- monoclinic V2Hf3S10 in C2/m, no. 12, free-standing 2D crystal, 1-layer-thick film: DFT-r2SCAN work function φ 6.31 eV
- Ru2CuAl3 in Pmma, (100) surface, 10.4 Å film: DFT (LDA) work function φ 4.86 eV
- monoclinic Pd8Si2P (110) in C2/m, no. 12, t_film = 3.9 Å: BLYP work function φ 4.19 eV
- monoclinic Mn2ScYCSi2 (010) in Cm, no. 8, t_film = 9.2 Å: optB88-vdW work function φ 3.77 eV
- hexagonal Cu2Hf (11-20) in P6/mmm, no. 191, t_film = 10.6 Å: vdW-DF3-opt2 work function φ 4.52 eV
- orthorhombic Bi2In2CuAg (110) in F222, no. 22, t_film = 4.8 Å: HSEsol (remark: doubtful) work function φ 4.13 eV
- monoclinic Ni2Ca2Ge (010) in C2/c, no. 15, t_film = 11.0 Å: DFT-PBEsol work function φ 3.28 eV
- Pt6Cr2B, slab cut parallel to the (111) plane, ca. 14 Å thick, in the ordered crystal's own setting, outermost Cr sites occupied by V: DFT-HSE06 work function φ 5.57 eV
- Ni2Ir5Fe2, slab cut parallel to the (001) plane, ca. 11 Å thick, in the ordered crystal's own setting, outermost Fe sites occupied by Cu: DFT-r2SCAN (remark: doubtful) work function φ 5.20 eV
- tetragonal SnGaCu2La (100) in P4/nmm, no. 129, t_film = 10.9 Å: r²SCAN+SOC (remark: doubtful: the cells may differ in a second way, such as a distortion that only some of them made, so their differences needn't come from the stated change) work function φ 3.97 eV
- TiNiAs in Pnma, (001) surface, 10.6 Å film: DFT-r2SCAN work function φ 3.87 eV
- tetragonal La2AsSe (110) in P4/mmm, no. 123, t_film = 15.2 Å: DFT-r2SCAN work function φ 2.60 eV
- orthorhombic CoTi (010) in Pnma, no. 62, t_film = 12.2 Å: DFT-r2SCAN work function φ 4.46 eV
- PdNiZnIn in F-43m, (110) surface, 4.3 Å film: DFT (LDA) work function φ 4.61 eV
- CuAgYLa, slab cut parallel to the (110) plane, about 8 Å thick, with cadmium in place of the outermost silver: DFT (LDA) work function φ 3.55 eV
- ScTiIrNi in F-43m, (110) surface, 6.6 Å film: HISS+SOC work function φ 4.01 eV
- rhombohedral CuSr2Si (11-20) in R3m, no. 160, t_film = 6.2 Å: r²SCAN+SOC work function φ 2.81 eV
- La3NiSn in P63/mmc, (10-10) surface, 19.2 Å film: v2-sregTM work function φ 3.11 eV
- orthorhombic NiNbTa (010) in Fddd, no. 70, t_film = 4.2 Å: DFT-r2SCAN work function φ 4.06 eV
- Ti3Se4 in C2/m, (110) surface, 16.6 Å film: optB88-vdW work function φ 4.76 eV
- orthorhombic Ru6ZrHf5 (010) in Cmmm, no. 65, t_film = 6.8 Å: optB88-vdW work function φ 4.79 eV
- hexagonal AgAu3 (0001) in P63/mmc, no. 194, t_film = 4.8 Å: MS0 (remark: doubtful) work function φ 5.31 eV
- tetragonal Sc5GeTe4 (100) in I4/m, no. 87, t_film = 18.2 Å: DFT-r2SCAN work function φ 3.20 eV
- monoclinic Al2Zn4Sc3 (110) in C2/m, no. 12, t_film = 7.7 Å: DFT-HSE06 work function φ 4.12 eV
- Ca2PtP in Amm2, (010) surface, 6.4 Å film: DFT (LDA) work function φ 3.16 eV
- monoclinic Ni2Co3O8 (100) in C2/m, no. 12, t_film = 13.3 Å: DFT-PBEsol (remark: doubtful) work function φ 5.53 eV
- monoclinic NiTaHfSi2 (010) in C2/m, no. 12, t_film = 3.8 Å: DFT-HSE06 work function φ 4.37 eV
- rhombohedral Al6CuLa2Si4 (10-11) in R-3m, no. 166, t_film = 10.8 Å: DFT-PBEsol work function φ 3.57 eV
- orthorhombic Al5AgW2Ti (010) in Fmm2, no. 42, t_film = 13.5 Å: r²SCAN+rVV10 work function φ 4.52 eV
- tetragonal GaZnIr2 (110) in P4/mmm, no. 123, t_film = 12.7 Å: DFT-r2SCAN work function φ 5.10 eV
- VTi3, slab cut parallel to the (110) plane, about 11 Å thick, with tantalum in place of the outermost titanium: DFT-PBEsol work function φ 3.85 eV
- rhombohedral Sn6Cu5Co (11-20) in R-3, no. 148, t_film = 7.0 Å: HSE03 work function φ 4.20 eV